We ran r2SCAN+rVV10 on KBiS2 (R-3m) and found that its magnetic moment is 0.00 μB/atom.